Computed values

InSiTe3 (P-31m), Bi substituting for In, 1 in 6 | HSE | computed widest gap near the Fermi level: 1.002 eV | computed gap between filled and empty levels: 1.002 eV
Co<sub>2</sub>La<sub>5</sub>Te (No. 69), I dopant on a Te site, on 1 of 4 sublattice sites | M11-L (remark: doubtful: the cells may differ in a second way, such as a distortion that only some of them made, so their differences needn't come from the stated change) | density of states within about 0.4 eV of the Fermi level: 0.945 states/eV per atom
antiperovskite InSc<sub>3</sub>N | optB88-vdW | density of states within about 0.4 eV of the Fermi level: 0.482 states/eV per atom
Cd<sub>8</sub>S<sub>3</sub>Se<sub>5</sub> (No. 156), neutral Cd vacancy (site 5 of 8), 48 atoms per supercell, pure elements as reference | r²SCAN | formation energy: 3.97 eV